potassium magnesium neptunium oxide (K2MgNpO6) in Fm-3m; r2SCAN; R at λ = 450 nm: 26 %; R at λ = 550 nm: 20 %; R at λ = 633 nm: 17 %; R at λ = 650 nm: 18 %